Crystal & Space group & Functional & States at the Fermi level per eV per atom of its element (Ca 3d) & States at the Fermi level per eV per atom of its element (Pd 4d) & States at the Fermi level per eV per atom of its element (As 4s) & States at the Fermi level per eV per atom of its element (As 4p) \\
\hline
CaPdAs & I41md & r2SCAN & 0.15 & 0.27 & 0.019 & 0.44 \\